When the Cd_Sc defect in ScNi2AsO6 [R3, rhombohedral] (1/4 substitution) is calculated with GGA-PBEsol, the net spin moment of the cell is 1 μB and the largest spin moment on one atom is 1.412 μB.

When the V_Sb^{0} defect (next to 2 Fe and 8 Ti) in Ti10FeSb5 [C2, monoclinic] (supercell size: 32 atoms) is calculated with r2SCAN+rVV10 (remark: doubtful), the net spin moment of the cell is 0.890 μB.